DFT results

1L-MoSe₂ on 1L-WSe₂ (R-type, AbA CaC), sites lettered from the bottom, anions in capitals, strained to a common lattice by rev-vdW-DF2 (remark: not checked against measurements) => absolute VBM position (referenced to the vacuum above) -5.278 eV, conduction band minimum relative to the top vacuum level -4.066 eV
protonation of adsorbed acac by H₂O* to form Hacac* and OH* on Rh(211), Hacac: acetylacetone (enol), acac: acetylacetonate by harmonic transition-state theory on r2SCAN+rVV10//rev-vdW-DF2 (remark: the same calculation in rev-vdW-DF2 missed its lab check on barriers; the slab's lower magnetic state isn't used) => log10 of the forward reaction rate per site in s⁻¹ at unit coverages and 200 °C 9.2, log10 of the forward reaction rate per site in s⁻¹ at unit coverages and 300 °C 9.6, log10 of the forward reaction rate per site in s⁻¹ at unit coverages and 400 °C 9.9, base-10 logarithm of the per-site reverse rate constant in s⁻¹ at 300 °C and unit coverages 9.3
the gas-phase dissociation ScCl3(CO) → ScCl3 + CO by B2GP-PLYP-D3(BJ)//ωB97X-D3(BJ) (remark: not checked against measurements) => BDE(0 K) 0.73 eV
the gas-phase abstraction Al(C2H5)3 + OH → Al(C2H4)(C2H5)2 + H2O by transition-state theory with Eckart tunneling on ωB97M-V//ωB97X-D3(BJ) (remark: in ωB97M-V at 300 °C it's limited by collisions, so only an upper bound; overstated, as the saddle lies below the reactants; the pair may be trapped as a complex) => base-10 logarithm of the limiting high-pressure rate constant k_∞ in cm³ molecule⁻¹ s⁻¹ at 100 °C -9.2, base-10 logarithm of the limiting high-pressure rate constant k_∞ in cm³ molecule⁻¹ s⁻¹ at 200 °C -9.2, base-10 logarithm of the limiting high-pressure rate constant k_∞ in cm³ molecule⁻¹ s⁻¹ at 300 °C -9.1, base-10 logarithm of the limiting high-pressure rate constant k_∞ in cm³ molecule⁻¹ s⁻¹ at 400 °C -9.1
gaseous SbPhCl2⁻, doublet, anion of: dichloro(phenyl)antimony by ωB97X-D3(BJ) => central atom–ligand distance d(Sb–C) 2.163 Å, central atom–ligand distance d(Sb–Cl) 2.611 Å, bond angle ∠(C–Sb–Cl) 91 °, angle subtended at Sb by two Cl atoms 178 °
o-hafnia (space group Pca2₁), Hf-site Ru (RuHf) by r2SCAN with HSE06 band edges (remark: a charge may not be stable; the carriers may be the host's own) => maximum stable charge state, q_max 4 e
amorphous Ga2O3, O atom (bonded to 3 Ga; 3.05 Å from the defect) at an O vacancy holding two H (charge +2; as one H on metal and a hydroxyl; the missing O was bonded to 3 Ga; nearest metals Ga at 1.8 Å, Ga at 1.8 Å, Ga at 2.6 Å, Ga at 3.1 Å and Ga at 3.5 Å) by DFT (r2SCAN) (remark: not checked against measurements; a learned potential made the glass; without the cell's charged background, about 0.2 eV higher per unit of positive charge; with the core hole its sign may differ) => initial-state chemical shift of the O 1s binding energy from its mean in the defect-free film 0.02 eV, initial-state contribution to the O 1s binding energy shift, referenced to the same atom with no defect present 0.35 eV
the gas-phase reaction AsH2(OEt) → AsH2(OH) + C2H4 by CCSD(T)//PBE0-D3(BJ) (remark: not checked against measurements) => one-step enthalpic barrier at 298 K 265.8 kJ/mol
gas-phase dissociation SiMe3(OiPr) → SiMe2(OiPr) + CH3 by ωB97M-V//ωB97X-D3(BJ) (remark: not checked against measurements) => BDE(0 K) 4.06 eV
Ru(CH₂CHCHCH₂)* + O* → Ru* + CH₂CHCHCH₂O* on Ru(101̄5) by harmonic transition-state theory on optB88-vdW//rev-vdW-DF2 (remark: the same calculation in rev-vdW-DF2 missed its lab check on barriers; an earlier saddle may be higher) => log10 of the forward reaction rate per site in s⁻¹ at unit coverages and 200 °C -11.7, log10 of the forward reaction rate per site in s⁻¹ at unit coverages and 300 °C -7.4, log10 of the forward reaction rate per site in s⁻¹ at unit coverages and 400 °C -4.4, base-10 logarithm of the per-site reverse rate constant in s⁻¹ at 300 °C and unit coverages 2.2
gas-phase dissociative electron attachment e⁻ + Cu(acac)(SMe2) → Cu(acac)⁻ + Me2S, acac: acetylacetonato by ωB97M-V//ωB97X-D3(BJ) (remark: not checked against measurements) => 0 K thermochemical limit for the reaction 0.96 eV
α-cristobalite SiO2(101) with 4.9 single silanols per nm², O atom (bonded to O and Si of the surface) of reacted atomic O (turned into HO2 (with OH from the slab, on Si)), coverage 0.61 per nm² by PBEsol ΔSCF on r2SCAN+rVV10 geometries (remark: its lab check passed, but had no case like this; other products may be lower; less sure, as electrons probably drifted into a level that the hole pulls down) => O 1s binding energy (referenced to the vacuum level of the adsorbate-free surface, calibrated to one measured line) 539.27 eV, O 1s BE shift from the substrate signal 1.33 eV
perovskite-type SrTiO₃ in which zirconium replaces 1 of the titanium atoms in 4 formula units, (110) film at +2% biaxial strain, space group P1, pseudocubic axes a ≤ b, single domain at 0 K and fixed strain by DFT (LDA) (remark: the same calculation in r2SCAN+rVV10 missed its lab check; for one orientation of the dopants; the cell is polar, so this may be a frozen ferroelectric's response; omits the quantum motion that keeps real SrTiO3 non-polar) => lowest principal static dielectric constant 47.2, intermediate principal static relative permittivity 91.3, largest eigenvalue of the static dielectric tensor 140
F occupying the oxygen site in a-InGaZnO₄ cooled from the melt at 3 K/ps, at an O site originally bonded to Zn at 1.98 Å, In at 2.15 Å, In at 2.17 Å, In at 2.19 Å by hybrid DFT (HSE06) (remark: a learned potential made the glass; not checked against measurements; one site in one model) => incorporation energy of ½F₂ into the O vacancy (initial charge 0, final charge +1, Fermi energy at the CBM, negative if exothermic) -5.02 eV, incorporation energy of ½F₂ into the O vacancy (initial charge +2, final charge +1, Fermi energy at the CBM, negative if exothermic) -4.42 eV
iridium (space group Fm3̄m), Ir-site Cr at the energy barrier top for 1/6[112̄] shear on (111) by PBEsol on r2SCAN geometries (remark: not checked against measurements; this method finds another magnetic state) => ΔE_seg (site adjacent to the fault plane, nearest position, negative = segregation favored) 0.117 eV, ΔE_seg (most favorable site near the fault, negative = segregation favored) -0.118 eV
hydrogen-terminated Si-face 4H-SiC(0001) surface (one H on each surface Si), band of the Si-H stretch of SiH bonded to three C (5 modes per cell) at the reacting site before the step Si-H* + HfCl4 → Si-HfCl3* + HCl, 1.0 nm² cell by r2SCAN+rVV10 (remark: not checked against measurements) => out-of-plane IR intensity per cell 82 km/mol